{"formula": "magnesium tin nitride (MgSnN2)", "sg": "R-3m", "xc": "rev-vdW-DF2", "remark": "doubtful: it includes the strain energy of another functional's geometry", "E_f [eV atom⁻¹]": -0.28}
{"formula": "W2CSi", "sg": "P-6m2", "xc": "PBE", "E_f [eV atom⁻¹]": 0.01}
{"formula": "BaSn", "sg": "Cmcm", "xc": "TPSS", "remark": "doubtful: it includes the strain energy of another functional's geometry", "E_f [eV atom⁻¹]": -0.77}
{"formula": "Au2InSn", "sg": "P-6m2", "xc": "r²SCAN", "E_f [eV atom⁻¹]": -0.22}
{"formula": "Sr4Te3O", "sg": "Pm-3m", "xc": "PBEsol", "E_f [eV atom⁻¹]": -1.65}
{"formula": "TiRuAgAl", "sg": "I-4m2", "xc": "PBEsol", "E_f [eV atom⁻¹]": -0.29}
{"formula": "Li4H3I", "sg": "Pm-3m", "xc": "LDA", "E_f [eV atom⁻¹]": -0.45}
{"formula": "PbTe", "sg": "P-6m2", "experimental value": "PbTe (Fm-3m): formation enthalpy = -69.1 kJ/mol", "xc": "PBEsol", "E_f [eV atom⁻¹]": -0.25}